DFT-r2SCAN predicts that Co3SnSi (P4/nmm) has a crystallographic density Dx of 7.51 g/cc, a formation energy with respect to competing phases of 52 meV/atom, a cohesive energy of 4.56 eV/atom and a N(EF) of 0.49 per eV per atom.

DFT-r2SCAN predicts that scandium sesquiselenide (#70) has a mean atomic volume of 24.2 Å3/atom.

r2SCAN+D4 predicts that the (0001) face of Lu2SiBr2 (#164) has an ionization energy of 4.48 eV.

DFT-r2SCAN predicts that Li2Ru2B3 (#139) has an E_f of 0.08 eV/atom.

GW (G0W0 from r2SCAN) predicts that AcS2 (#127) has a theoretical bandgap energy of 1.81 eV.

DFT-r2SCAN gives Sr2MnOS3 (#1) a crystallographic density Dx of 3.69 g/cc, a formation energy with respect to competing phases of 90 meV/atom and a cohesive energy of 4.63 eV/atom.

DFT-r2SCAN predicts that Hf6MnTe2 (#189) has a theoretical bandgap energy of 0.00 eV.

DFT-r2SCAN predicts that V7Mn8Si (R-3m) has an E_f of -0.28 eV/atom.

DFT-PBEsol gives ZrNb2Fe4Si (R3m) a largest atomic magnetic moment of 1.55 μB, a magnetisation μ0M of 0.00 T, an abs(P(EF)) of 0.00 % and a magnetic energy difference ΔE = E_other − EFM (lowest-energy other order) of -17 meV per magnetic atom.

r2SCAN+rVV10 gives AlSnN (P3m1) an E_f of -0.95 eV/atom.

DFT-r2SCAN gives the (411) face of MnGa4 (#229) a work function of 4.18 eV.

DFT-r2SCAN gives BaLaO2 (#6) (remark: the magnetic order is undecided) a largest atomic magnetic moment of 0.10 μB, a magnetisation μ0M of 0.01 T and an abs(P(EF)) of 19 %.